| Compound | Space group | Case | measured | Functional | Remark | Result |
|---|---|---|---|---|---|---|
| rhombohedral Sc₄C₂F (112̄0) | R3̄m, no. 166 | 8.2 Å film | - | r²SCAN | - | work function 3.03 eV |
| monoclinic In₂Ga₃As₃Sb₂ | Cm, no. 8 | - | - | r²SCAN | - | energy of formation -0.32 eV/atom |
| rhombohedral tantalum tungsten carbide Ta₃WC₃ (112̄0) | R3m, no. 160 | 6.1 Å film | - | GGA-PBEsol | - | work function 4.17 eV |
| triclinic Ag₆Cd₂HgSn₃S₆Se₆ | P1, no. 1 | - | - | r²SCAN | - | energy of formation -0.36 eV/atom |
| Ca2Zn3Ga4Si | P-4m2 | - | - | GGA-PBEsol | - | density of states within about 0.4 eV of the Fermi level 0.252 states/eV per atom |
| monoclinic SrPSe₃ (110) | P2₁/c, no. 14 | 9.2 Å film | - | HSE12 | - | ionization energy 5.00 eV |
| CaMg2MnSe4 | Fmmm | As substituting for Se (next to 1 Ca, 4 Mg and 1 Mn), 1 in 16 | - | PBEsol+DMFT | - | largest lasting moment of a d shell in the paramagnet 4.799 μB; largest instantaneous moment of a d shell 4.819 μB |
| orthorhombic Rb₂CuCl₂Br₂ (001) | Cmce, no. 64 | 3.6 Å film | - | HSE | - | electron affinity 4.15 eV |
| rhombohedral barium osmium fluoride BaOsF₆ (112̄0) | R3̄m, no. 166 | 11.3 Å film | - | HSE | - | largest spin moment on one atom 1.221 μB |
| rhombohedral calcium iridate (0001) | R3̄, no. 148 | 14.5 Å film | - | GGA-PBEsol | - | net moment 0.20 μB/atom |
| zircon-type lutetium orthovanadate | I4₁/amd, no. 141 | substitutional W impurity at the Lu site, 16.7% W | - | r²SCAN | - | net spin moment of the cell 3 μB; largest spin moment on one atom 0.726 μB |
| monoclinic hafnium platinum selenide Hf₃PtSe₈ | C2/m, no. 12 | - | - | r2SCAN+D3(BJ) | - | hole mass (harmonic mean over directions) 0.371 m_e |
| chalcopyrite silver aluminium selenide | - | substitutional Cr impurity at the Ag site, 1 in 10 | undoped AgAlSe2 (chalcopyrite, I-42d): band gap = 2.55 eV | r²SCAN | - | calculated widest gap near the Fermi level 0.798 eV; calculated gap between filled and empty levels 0.295 eV |
| monoclinic Ba₃NF₃ (010) | P2₁/m, no. 11 | 8.0 Å film | - | HSE | - | surface energy 0.48 J/m2 |
| trigonal BaCaAsP | P3m1, no. 156 | - | - | HSE | - | shear modulus (Hill average) 26.98 GPa; Young's modulus (Hill average) 67.21 GPa; energy of mixing from BaCaAs2 and BaCaP2 in the P-6m2 structure 8.488 meV/atom; Poisson's ratio (Hill average) 0.245; longitudinal speed of sound in a polycrystal 4.532 km/s; transverse speed of sound in a polycrystal 2.633 km/s |
| orthorhombic Zr₄N₄At₃I | Fmm2, no. 42 | - | - | r2SCAN+D3(BJ) | doubtful | hole mass (harmonic mean over directions) 0.339 m_e |
| tetragonal Fe-Co compound FeCo₄ | I4/m, no. 87 | - | - | EAM (force field) | - | volume 11.2 Å³/atom |
| tetragonal Ta-Nb-Rh compound TaNb₂Rh₃ | P4/mmm, no. 123 | substitutional vanadium impurity at the Ta site, 1 in 4 | - | GGA-PBEsol | - | substitution energy 0.24 eV |
| trigonal ordered Cd₀.₅Hg₀.₅Te (112̄0) | P3m1, no. 156 | 9.2 Å film | - | r2SCAN+rVV10 | - | electron affinity 4.00 eV |
| Bi2Si3O9 | P63/m | Mg substituting for Bi, 1 in 4 | - | GGA-PBEsol | - | substitution energy -0.35 eV |
| rhombohedral palladium gold silicide Pd₂AuSi₄ | R3̄m, no. 166 | neutral vacancy on the Pd sublattice, 28-atom cell, from the pure elements | - | vdW-DF2 | doubtful: it includes the strain energy of another functional's geometry | defect formation energy -0.17 eV |
| tetragonal Ti-Ga-Al compound TiGaAl | I4₁/amd, no. 141 | neutral vacancy on the Al sublattice, 24-atom cell, from the pure elements | - | DFT-LDA | doubtful: it includes the strain energy of another functional's geometry | defect formation energy 2.30 eV |
| trigonal magnesium cadmium zinc sulfide MgCd₂Zn₃S₆ (101̄0) | P31m, no. 157 | 17.6 Å film | - | PBEsol+D3 | - | electron affinity 4.12 eV |
| cubic Ca-Au-Bi compound Ca₂AuBi (110) | Fm3̄m, no. 225 | 10.6 Å film | - | HSE12 | - | electron affinity 2.90 eV |